Relaxed structures from a DFT study of W on Hf's site near the interface of amorphous HfO2 on monolayer WS2

They can include metastable forms and reference structures, such as a clean host or a free molecule. Learned potentials proposed many of the starting structures, and made any amorphous part.

A periodic cell (H8Hf45O96S32W17, charge -2), relaxed in HSE06+D3(BJ):
198
Lattice="12.6808 0 0 0 10.9819 0 0 0 19.6542" pbc="T T T"
S 1.193 1.591 1.547
S 4.357 1.594 1.536
S 7.535 1.594 1.534
S 2.776 4.326 1.55
S 5.954 4.322 1.54
S 9.129 4.32 1.543
S 12.295 4.32 1.546
S 1.202 7.075 1.521
S 4.361 7.085 1.537
S 7.533 7.075 1.523
S 10.71 7.058 1.53
S 2.786 9.838 1.523
S 5.95 9.838 1.54
S 12.3 9.845 1.512
S 9.117 9.86 1.539
S 10.712 1.605 1.564
W 2.777 0.678 3.092
W 5.947 0.679 3.086
W 9.114 0.687 3.092
W 12.295 0.671 3.098
W 1.199 3.414 3.107
W 4.367 3.417 3.092
W 7.544 3.421 3.092
W 10.703 3.431 3.113
W 2.785 6.164 3.084
W 5.951 6.164 3.077
W 9.113 6.153 3.079
W 12.303 6.161 3.079
W 1.199 8.91 3.063
W 4.367 8.916 3.079
W 7.533 8.908 3.07
W 10.721 8.913 3.054
S 1.189 1.578 4.649
S 4.365 1.588 4.644
S 7.522 1.59 4.642
S 2.793 4.339 4.647
S 5.954 4.34 4.637
S 1.207 7.085 4.625
S 4.371 7.086 4.628
S 7.533 7.085 4.625
S 10.698 7.081 4.604
S 2.777 9.82 4.627
S 5.956 9.825 4.635
S 9.131 9.804 4.594
S 12.301 9.807 4.614
S 10.692 1.586 4.65
S 9.112 4.349 4.662
S 12.298 4.349 4.651
H 11.323 7.664 6.845
H 9.422 10.298 6.767
O 2.504 2.108 7.29
O 11.947 2.64 7.271
O 12.179 7.753 7.272
O 11.612 10.925 7.335
H 6.664 5.472 7.413
O 9.037 10.918 7.389
O 8.51 2.765 7.527
O 1.529 4.805 7.576
Hf 10.338 1.61 7.724
O 10.749 5.315 7.708
O 7.434 5.997 7.672
O 3.67 6.552 7.673
O 4.255 9.762 7.848
O 5.269 3.872 7.869
O 1.837 9.761 7.902
O 5.142 1.045 8.22
Hf 3.014 0.496 8.319
Hf 0.908 2.863 8.306
W 9.203 4.576 8.306
Hf 3.525 4.666 8.329
Hf 12.486 9.575 8.337
Hf 0.024 5.93 8.414
O 7.577 8.983 8.48
Hf 6.597 2.533 8.582
Hf 3.185 8.187 8.591
Hf 5.961 10.203 8.817
H 10.187 3.388 9.098
O 1.314 7.402 9.061
O 0.987 1.067 9.22
O 7.468 0.636 9.309
O 10.704 8.9 9.312
Hf 7.337 7.139 9.388
Hf 9.127 10.051 9.411
O 10.338 0.799 9.531
O 7.641 4.145 9.521
O 9.169 6.272 9.508
O 5.365 7.964 9.488
O 0.133 4.308 9.575
O 2.701 3.279 9.683
O 3.805 5.432 10.222
O 3.104 0.219 10.319
O 12.123 6.539 10.334
O 0.422 9.724 10.322
O 6.001 2.487 10.537
O 3.101 8.28 10.679
O 5.721 10.478 10.739
O 8.448 8.356 10.834
O 11.869 2.608 11.047
O 6.551 6.119 11.04
Hf 10.237 7.022 11.065
Hf 0.8 7.953 11.104
Hf 1.035 0.595 11.192
Hf 4.67 6.949 11.226
O 8.543 2.487 11.29
Hf 10.31 1.545 11.43
O 8.869 10.778 11.366
Hf 7.079 0.974 11.453
Hf 7.014 4.045 11.525
Hf 3.08 3.916 11.558
Hf 12.261 4.471 11.585
O 10.482 5.216 11.794
Hf 3.966 10.169 11.829
O 1.533 5.23 11.919
O 11.625 8.144 12.146
O 1.873 2.223 12.194
O 12.001 0.431 12.332
O 5.029 4.124 12.368
O 2.006 10.235 12.45
O 5.186 8.545 12.477
Hf 8.306 9.209 12.756
O 1.562 7.813 12.942
O 4.578 0.583 13.021
O 3.797 6.435 13.049
O 6.875 2.323 13.141
O 8.205 4.614 13.119
O 9.272 7.309 13.051
O 7.116 10.742 13.182
O 9.881 1.609 13.437
O 12.426 3.581 13.519
O 9.948 9.721 13.63
O 2.859 3.977 13.74
O 12.339 6.186 13.841
Hf 1.814 6.013 13.965
Hf 11.087 7.859 14.104
Hf 11.21 0.235 14.223
Hf 1.386 2.544 14.207
O 6.081 5.908 14.234
Hf 8.594 2.948 14.331
Hf 4.996 7.637 14.3
Hf 1.641 9.386 14.338
Hf 5.934 0.855 14.429
O 7.197 8.255 14.409
Hf 4.739 4.392 14.452
Hf 8.101 6.23 14.471
O 12.302 9.458 14.615
O 1.758 0.459 14.709
O 3.603 9.074 14.803
O 4.834 2.436 15.187
Hf 11.661 4.731 15.221
O 10.075 6.145 15.198
O 12.493 1.66 15.409
O 1.056 4.521 15.414
O 3.565 5.839 15.431
O 1.486 7.48 15.363
O 10.241 3.231 15.523
O 7.582 1.703 15.588
O 7.884 4.486 15.587
O 5.737 10.293 15.713
O 10.212 0.464 15.92
O 10.043 8.648 15.988
O 2.322 2.508 16.165
O 5.255 7.76 16.333
O 12.093 6.441 16.524
Hf 7.053 8.863 16.531
O 5.364 4.46 16.634
O 7.894 6.932 16.572
Hf 1.337 0.646 16.75
O 1.722 9.606 16.652
Hf 3.926 9.456 16.831
Hf 11.277 2.02 17.079
Hf 4.302 2.374 17.144
O 11.907 4 17.209
Hf 10.308 7.066 17.193
Hf 0.948 7.654 17.246
Hf 1.303 3.912 17.349
O 8.124 10.365 17.312
O 3.398 0.465 17.35
Hf 7.27 5.016 17.39
Hf 3.884 5.933 17.427
O 12.139 0.064 17.485
Hf 7.813 1.451 17.544
Hf 10.349 10.106 17.458
O 3.134 7.856 17.816
O 1.755 5.849 17.887
O 5.869 1.5 17.977
O 11.81 8.397 17.981
O 0.622 2.139 18.064
O 3.341 3.927 18.072
O 7.862 3.352 18.172
O 9.261 5.575 18.243
O 5.67 9.322 18.154
O 9.798 1.215 18.267
O 5.714 6.084 18.545
O 9.318 8.449 18.52
H 9.645 4.769 18.593
H 5.888 10.161 18.573
H 5.875 6.94 18.952
H 9.592 8.232 19.413

A periodic cell (H8Hf46O96S32W16), relaxed in r2SCAN+rVV10:
198
Lattice="12.6808 0 0 0 10.9819 0 0 0 19.6542" pbc="T T T"
S 1.398 1.437 1.522
S 4.548 1.443 1.53
S 7.717 1.437 1.5
S 10.912 1.442 1.52
S 2.976 4.179 1.547
S 6.133 4.177 1.512
S 9.327 4.165 1.508
S 12.503 4.17 1.513
S 1.405 6.922 1.508
S 4.546 6.943 1.536
S 7.72 6.926 1.492
S 10.912 6.912 1.478
S 2.989 9.686 1.516
S 6.139 9.688 1.534
S 9.325 9.694 1.5
S 12.509 9.68 1.481
W 9.314 6.012 3.047
W 10.922 8.751 3.033
W 2.971 0.524 3.097
W 6.142 0.53 3.089
W 9.31 0.53 3.064
W 12.491 0.51 3.074
W 1.391 3.26 3.103
W 4.564 3.267 3.099
W 7.729 3.269 3.063
W 10.911 3.271 3.084
W 2.979 6.015 3.097
W 6.147 6.015 3.071
W 12.495 6.009 3.064
W 1.4 8.755 3.063
W 4.563 8.766 3.094
W 7.731 8.756 3.06
S 1.368 1.419 4.648
S 7.73 1.447 4.639
S 10.885 1.427 4.641
S 6.16 4.192 4.642
S 9.313 4.194 4.627
S 12.486 4.196 4.649
S 1.389 6.931 4.644
S 4.577 6.93 4.649
S 7.74 6.93 4.622
S 10.892 6.926 4.597
S 12.494 9.65 4.611
S 9.334 9.652 4.588
S 4.559 1.437 4.665
S 2.985 4.186 4.671
S 2.968 9.667 4.652
S 6.162 9.674 4.653
H 8.973 10.188 6.741
H 11.235 7.438 7.025
H 9.068 3.403 7.068
O 2.449 2.003 7.24
O 11.816 10.675 7.333
O 12.032 2.587 7.374
O 12.116 7.546 7.405
O 9.059 10.882 7.405
H 6.286 5.365 7.517
O 3.602 6.637 7.526
Hf 10.665 1.245 7.641
O 1.552 4.757 7.622
O 6.804 6.182 7.645
O 4.256 9.769 7.814
O 9.019 2.86 7.872
O 5.317 3.92 7.867
O 1.863 9.755 7.984
Hf 3.549 4.775 8.234
O 11.017 5.076 8.19
Hf 3.026 0.482 8.343
O 5.095 1.095 8.291
Hf 1.02 2.849 8.36
O 7.54 9.046 8.443
Hf 12.609 9.308 8.445
Hf 0.1 5.841 8.579
Hf 3.24 8.171 8.654
Hf 6.502 2.585 8.765
Hf 5.931 10.228 8.782
O 1.293 7.502 9.084
O 1.021 1.103 9.334
Hf 7.189 7.159 9.257
O 7.411 0.75 9.361
O 9.089 6.49 9.385
O 10.367 0.766 9.534
Hf 9.648 4.522 9.484
O 5.248 7.996 9.521
O 10.651 8.9 9.454
Hf 9.042 10.104 9.467
O 2.927 3.235 9.563
O 7.645 4.085 9.744
O 0.44 4.204 9.924
O 3.506 5.668 10.056
O 3.151 0.143 10.348
O 12.156 6.556 10.442
O 0.44 9.687 10.404
O 5.822 2.552 10.64
O 10.821 3.199 10.645
O 5.76 10.357 10.72
O 3.066 8.293 10.812
O 8.381 8.552 10.877
O 6.552 6.192 10.994
Hf 10.171 7.406 10.971
Hf 1.129 0.517 11.234
Hf 0.857 7.907 11.196
O 10.206 5.404 11.332
Hf 4.625 6.839 11.31
Hf 2.858 4.022 11.407
O 8.733 10.921 11.365
Hf 6.784 0.972 11.535
Hf 10.134 1.546 11.476
Hf 6.812 4.193 11.663
Hf 12.101 4.686 11.678
O 8.227 2.471 11.806
Hf 4.008 10.068 11.847
O 1.452 5.406 11.991
O 1.764 2.301 12.107
O 4.766 4.575 12.06
O 11.61 8.264 12.149
O 11.971 0.741 12.193
O 5.259 8.513 12.498
O 2.106 10.277 12.553
O 4.895 0.632 12.795
Hf 8.241 9.339 12.834
O 8.263 4.752 13.034
O 9.242 7.432 13.018
O 3.635 6.661 13.092
O 1.411 7.888 13.073
O 7.282 0.074 13.363
O 12.271 3.541 13.368
O 9.916 1.684 13.476
O 6.336 2.982 13.477
O 9.969 9.828 13.545
O 12.087 6.09 13.558
O 2.889 3.952 13.684
Hf 1.851 6.066 14.002
O 6.008 5.907 14.088
Hf 11.052 7.9 14.098
Hf 11.238 0.324 14.206
Hf 1.324 2.614 14.169
Hf 8.47 3.003 14.185
Hf 4.812 4.221 14.397
Hf 8.027 6.297 14.4
Hf 4.945 7.646 14.357
O 7.14 8.345 14.442
Hf 1.613 9.438 14.417
Hf 5.858 0.883 14.586
O 12.255 9.515 14.64
O 1.639 0.553 14.696
O 3.593 9.168 14.829
Hf 11.519 4.76 15.118
O 9.952 6.149 15.143
O 4.558 2.288 15.238
O 0.938 4.565 15.288
O 12.404 1.801 15.391
O 3.559 5.847 15.395
O 1.498 7.511 15.396
O 7.484 1.786 15.545
O 10.098 3.303 15.465
O 7.787 4.519 15.484
O 10.174 0.515 15.847
O 5.666 10.324 15.782
O 9.839 8.704 15.908
O 2.187 2.586 16.176
O 11.963 6.701 16.202
O 5.214 7.774 16.379
O 5.294 4.364 16.545
O 7.808 6.898 16.491
Hf 7.073 8.855 16.613
O 1.631 9.676 16.649
Hf 1.225 0.737 16.767
Hf 3.885 9.517 16.885
Hf 11.15 2.127 17.038
O 11.775 4.173 17.125
Hf 10.144 7.096 17.095
Hf 4.171 2.442 17.197
Hf 0.797 7.754 17.216
O 8.049 10.508 17.198
Hf 1.169 4.008 17.296
Hf 7.191 5.016 17.302
O 12.042 0.123 17.443
O 3.273 0.522 17.406
Hf 3.784 6.013 17.377
Hf 10.22 10.178 17.391
Hf 7.713 1.539 17.517
O 1.56 5.955 17.799
O 3.055 7.91 17.818
O 5.778 1.576 17.975
O 0.439 2.264 18.042
O 3.202 4.058 18.042
O 11.57 8.42 17.953
O 9.713 1.264 18.214
O 7.852 3.415 18.15
O 9.144 5.652 18.23
O 5.637 9.36 18.192
O 8.907 8.474 18.267
O 5.627 6.018 18.47
H 9.521 4.864 18.636
H 5.856 10.2 18.62
H 5.792 6.828 18.969
H 8.77 8.231 19.188

A periodic cell (H16Hf91O192S64W33, charge +2), relaxed in HSE06+D3(BJ):
396
Lattice="12.6809 10.9819 0 -12.6808 10.9819 0 0 0 19.6542" pbc="T T T"
S 1.255 1.392 1.519
S -3.485 4.128 1.534
S -0.319 4.132 1.519
S 2.835 4.135 1.524
S -5.085 6.88 1.509
S -1.903 6.875 1.5
S 1.267 6.889 1.504
S 4.419 6.903 1.517
S 7.601 6.892 1.499
S -9.829 9.636 1.512
S -6.673 9.627 1.52
S -3.486 9.646 1.52
S -0.305 9.648 1.501
S 2.855 9.652 1.521
S 6.012 9.652 1.542
S 9.19 9.656 1.534
S -8.265 12.377 1.502
S -5.08 12.374 1.491
S -1.891 12.385 1.543
S 1.267 12.38 1.545
S 4.422 12.385 1.546
S 7.594 12.381 1.529
S -6.669 15.116 1.496
S -3.475 15.111 1.518
S -0.308 15.111 1.537
S 6.006 15.115 1.536
S -1.898 17.857 1.507
S 1.269 17.859 1.524
S 4.412 17.872 1.548
S -0.311 20.623 1.502
S 10.778 12.386 1.551
S 2.842 15.115 1.562
W 6.015 5.97 3.045
W -1.888 8.711 3.04
W -6.671 11.463 3.047
W -5.083 14.204 3.044
W -1.892 19.694 3.047
W -0.315 0.471 3.078
W -1.899 3.238 3.091
W 1.26 3.22 3.08
W -6.664 5.974 3.076
W -3.495 5.974 3.059
W -0.314 5.971 3.057
W 2.848 5.971 3.062
W -8.251 8.724 3.077
W -5.086 8.712 3.053
W 1.269 8.716 3.057
W 4.431 8.723 3.075
W 7.593 8.713 3.063
W -9.84 11.465 3.068
W -3.503 11.469 3.059
W -0.316 11.452 3.086
W 2.843 11.464 3.098
W 6.012 11.469 3.092
W 9.178 11.473 3.084
W -8.249 14.205 3.055
W -1.903 14.214 3.09
W 1.261 14.201 3.11
W 4.432 14.208 3.103
W 7.6 14.211 3.078
W -3.501 16.952 3.051
W -0.317 16.95 3.073
W 2.845 16.952 3.097
W 1.267 19.696 3.059
S 1.257 1.385 4.62
S 2.863 4.142 4.618
S -3.495 4.158 4.628
S -0.309 4.163 4.627
S -5.073 6.898 4.609
S -1.908 6.889 4.595
S 1.271 6.886 4.611
S 4.441 6.88 4.605
S 7.593 6.881 4.602
S -9.838 9.636 4.619
S -6.656 9.641 4.618
S -3.486 9.611 4.569
S -0.312 9.606 4.604
S 2.843 9.618 4.629
S 6.019 9.625 4.635
S 9.191 9.606 4.585
S -8.246 12.379 4.607
S -5.1 12.375 4.594
S -1.928 12.366 4.628
S 1.25 12.361 4.647
S 7.594 12.388 4.638
S 10.768 12.377 4.633
S -6.662 15.125 4.595
S -3.512 15.129 4.611
S -0.326 15.137 4.643
S 6.026 15.135 4.633
S -1.922 17.867 4.596
S 1.262 17.877 4.63
S 4.441 17.878 4.631
S -0.311 20.592 4.6
S 4.43 12.376 4.652
S 2.853 15.128 4.659
H 8.989 10.242 6.67
H -3.606 9.9 6.784
H -4.091 14.146 6.944
H -1.413 18.392 6.882
H -1.381 7.381 7.007
H -3.677 3.483 7.18
O -10.184 12.902 7.203
O -0.546 2.607 7.345
O 11.895 10.696 7.316
O 2.442 13.098 7.336
H 6.239 16.392 7.332
O -0.527 7.493 7.434
O -3.59 10.607 7.433
O -0.881 10.683 7.374
O 9.165 10.893 7.354
O -0.634 18.451 7.446
O -5.902 6.2 7.473
Hf 10.756 12.264 7.546
O -4.196 13.373 7.511
O -0.798 13.561 7.489
O 1.65 4.774 7.636
O 3.694 6.693 7.572
Hf -2.144 12.157 7.578
H -6.226 16.344 7.614
O 3.585 17.466 7.627
O 1.486 15.737 7.724
O 6.931 6.195 7.771
O -8.392 9.672 7.779
O 5.283 14.859 7.849
O 4.272 9.827 7.894
O 8.963 13.873 7.945
O -7.234 14.898 7.878
O -10.795 9.681 7.953
O 1.881 9.783 7.995
Hf 3.658 4.816 8.228
O -7.504 11.937 8.158
Hf 1.143 2.853 8.326
Hf -9.616 11.385 8.288
O 5.133 12.14 8.307
Hf 3.533 15.611 8.343
O -1.59 4.974 8.427
Hf 3.028 11.506 8.372
Hf 0.919 13.808 8.417
O -1.902 15.905 8.4
Hf -0.057 20.279 8.4
O 7.54 9.13 8.457
Hf -0.054 9.298 8.453
Hf -6.156 13.364 8.532
Hf 0.164 5.82 8.635
O -5.084 8.812 8.569
Hf 0.1 16.832 8.634
Hf 3.27 19.088 8.601
Hf 3.251 8.215 8.685
Hf 6.589 13.633 8.705
Hf -6.687 10.01 8.761
Hf 5.932 10.325 8.87
O 1.313 7.523 9.105
O 1.316 18.403 9.081
Hf -5.475 6.832 9.245
O 1.069 1.113 9.298
Hf 7.186 7.277 9.323
O -5.265 11.528 9.348
O 7.48 11.742 9.273
Hf 9.068 10.201 9.399
O 10.446 11.798 9.444
O 1.037 12.073 9.357
O 3.066 3.226 9.491
O -3.523 6.442 9.457
O -7.394 7.907 9.482
O -1.955 8.85 9.497
Hf -3.599 9.98 9.493
O -2.398 11.785 9.498
O -2.004 19.931 9.454
O 5.311 8.077 9.594
O 7.47 15.473 9.59
O -3.541 17.484 9.569
Hf -3.036 4.426 9.656
O 2.79 14.223 9.708
O -4.596 15.014 9.71
W -2.957 15.704 9.811
O 0.242 15.207 9.923
O 0.733 4.235 10.009
O 3.544 5.676 10.044
O 3.761 16.469 10.222
O -9.518 11.144 10.305
O 0.471 20.685 10.334
O 0.466 9.694 10.404
O 3.181 11.127 10.361
O -0.456 6.529 10.499
O -6.629 13.549 10.486
O -0.495 17.625 10.475
O -1.527 3.229 10.631
O 5.953 13.577 10.565
O -6.971 10.301 10.668
O -2.033 14.312 10.709
O 3.088 19.277 10.734
O 3.104 8.262 10.826
O 5.812 10.587 10.82
O 6.567 6.101 10.92
O 8.418 8.616 10.853
Hf -2.444 7.356 11.025
O -4.178 8.533 10.986
O 8.555 13.698 11.028
Hf -2.401 18.582 11.022
O -6.173 6.218 11.169
Hf 0.908 7.931 11.234
Hf -11.522 11.534 11.195
Hf 0.939 18.965 11.195
Hf 2.817 4.021 11.329
Hf 4.643 6.814 11.332
Hf -8.038 6.967 11.316
O 8.869 10.993 11.329
Hf 1.176 11.481 11.257
O -2.421 5.348 11.436
O -3.887 10.906 11.375
Hf -5.842 11.876 11.42
Hf 10.314 12.601 11.355
O -2.383 16.513 11.434
Hf 7.096 12.091 11.478
Hf -2.559 12.497 11.472
Hf 3.034 14.939 11.571
Hf 6.887 15.165 11.634
Hf -0.47 4.697 11.72
Hf -5.891 15.107 11.704
Hf -8.667 10.177 11.843
Hf -0.435 15.751 11.808
Hf 4.07 10.093 11.883
O -4.46 13.408 11.859
O 4.768 4.53 12.018
O 1.515 5.45 12.041
O 1.536 16.356 11.973
O 1.816 2.294 12.092
O -0.693 11.767 12.148
O -0.646 0.758 12.19
O -1.013 8.247 12.183
O 1.841 13.257 12.178
O -0.966 19.339 12.192
O 4.944 15.192 12.389
O 5.319 8.5 12.474
O -7.505 8.602 12.531
O 2.1 10.206 12.525
O -10.595 10.264 12.503
O -7.738 11.707 12.708
Hf 8.228 9.329 12.815
Hf -4.341 9.335 12.88
O -4.359 15.742 12.984
O -3.358 18.453 12.991
O 1.571 18.864 13.044
O -4.461 4.694 13.11
O 3.713 6.643 13.12
O -3.366 7.414 13.102
O 1.474 7.864 13.105
O 4.572 11.536 13.086
O 6.889 13.432 13.083
O 3.78 17.491 13.148
O 7.161 10.919 13.229
O -5.414 11.013 13.286
O 9.823 12.72 13.323
O -0.319 3.546 13.41
O -0.359 14.545 13.38
O 9.951 9.857 13.548
O -2.713 12.667 13.463
O -6.311 14.051 13.492
O -0.521 6.094 13.63
O -2.625 9.843 13.56
O -0.489 17.115 13.6
O 2.915 3.965 13.679
O 2.815 15.022 13.75
Hf 1.911 6.058 14.035
Hf 1.835 17.068 14.032
O 6.072 5.912 14.055
Hf -1.555 7.901 14.135
Hf -1.626 18.985 14.127
Hf 1.403 2.606 14.185
O -6.634 5.977 14.246
Hf -1.364 11.32 14.196
Hf 11.187 11.39 14.166
Hf 1.36 13.584 14.2
Hf -4.143 14.004 14.17
Hf 4.826 4.257 14.401
Hf -7.657 7.744 14.378
Hf 5.023 7.661 14.351
O -5.499 8.348 14.446
O 7.215 8.32 14.419
Hf 1.67 9.421 14.425
Hf 8.552 14.017 14.36
Hf -4.588 17.276 14.385
Hf 1.615 20.445 14.416
Hf -4.597 6.306 14.466
Hf -6.77 11.884 14.534
Hf 5.896 11.879 14.497
Hf 4.682 15.47 14.52
O -0.36 9.533 14.633
O -0.415 20.617 14.573
O -10.905 11.534 14.7
O 1.661 11.519 14.689
O 3.641 9.124 14.841
O -9.117 9.114 14.859
O -2.641 17.213 15.125
Hf -1.065 4.776 15.176
O -2.673 6.121 15.209
O -8.068 13.28 15.215
O 4.805 13.494 15.186
Hf -1.127 15.767 15.209
O 1.017 4.56 15.334
O 0.945 15.554 15.337
O -0.202 1.751 15.381
O 3.62 5.853 15.416
O 1.513 7.51 15.423
O -0.216 12.797 15.393
O 1.34 18.525 15.381
O -2.456 3.274 15.491
O -5.143 12.762 15.481
O -2.526 14.303 15.45
O -4.804 15.535 15.462
O 3.466 16.867 15.501
O -4.873 4.538 15.571
O 7.535 12.781 15.591
O -7.007 10.307 15.675
O 5.751 10.334 15.745
O -2.424 11.504 15.831
O 10.208 11.534 15.841
O -2.708 8.68 15.903
O 9.971 8.73 15.904
O 2.28 13.576 16.143
O 2.252 2.579 16.186
O -0.65 6.64 16.306
O -7.446 7.82 16.406
O 5.293 7.792 16.373
O -0.687 17.528 16.434
O -4.826 6.945 16.526
O 7.887 6.928 16.485
O -7.315 15.354 16.526
Hf -5.608 8.889 16.631
Hf 7.109 8.892 16.613
O -11.036 9.672 16.65
O 5.29 15.512 16.642
O 1.707 9.672 16.668
Hf -11.398 11.712 16.762
Hf 1.312 11.706 16.759
Hf -8.794 9.513 16.892
Hf 3.954 9.512 16.867
Hf -1.438 2.115 17.07
Hf -2.46 7.104 17.144
O -4.57 10.509 17.103
Hf -1.447 13.066 17.056
Hf -2.497 18.103 17.139
O -0.816 4.136 17.169
O 8.106 10.529 17.211
Hf -8.444 13.403 17.178
Hf 4.252 13.448 17.152
O -0.852 15.065 17.169
Hf 1.255 3.994 17.331
Hf 0.882 7.739 17.256
O 3.369 11.522 17.324
Hf 1.229 14.971 17.316
Hf -5.427 16.011 17.286
Hf 0.831 18.714 17.272
Hf -5.459 5.079 17.392
Hf 3.85 6.003 17.399
Hf -2.384 10.169 17.366
Hf 10.273 10.208 17.391
O -0.569 11.103 17.437
O -9.36 11.5 17.405
O 12.08 11.126 17.456
Hf -4.892 12.519 17.465
Hf 3.809 16.981 17.494
Hf 7.752 12.54 17.559
O 1.664 5.939 17.835
O 3.126 7.906 17.811
O 3.054 18.903 17.838
O -6.825 12.512 17.919
O 1.634 16.91 17.865
O 3.293 4.034 18.04
O -1.03 8.427 17.971
O 5.811 12.584 17.983
O 0.555 13.206 18.037
O -1.051 19.438 17.961
O 0.535 2.238 18.051
O -4.78 14.39 18.094
O 3.247 14.995 18.073
O 5.694 9.393 18.178
O -7.028 9.508 18.154
O -2.921 12.21 18.196
O 9.764 12.277 18.214
O 7.846 14.425 18.186
O -3.488 16.627 18.227
O -3.498 5.675 18.273
O -3.677 8.529 18.274
O 8.989 8.512 18.277
O 5.699 6.001 18.47
H -6.858 10.406 18.472
O -7.011 6.081 18.56
H 5.891 10.231 18.607
H -3.114 15.851 18.649
H -3.137 4.896 18.703
H 5.872 6.746 19.051
H -6.848 6.789 19.186
H -3.767 8.397 19.219
H 8.858 8.387 19.218
